Calculated properties

Task: estimate the r2SCAN+D3 result for TaTiSr2O6 (space group I4/m).
Answer: magnetization M 0.00 Bohr magnetons per atom

Q: What does DFT-r2SCAN give for AuCu9Ca2 (space group Pmmm)?
A: The magnetization M is 0.00 Bohr magnetons per atom.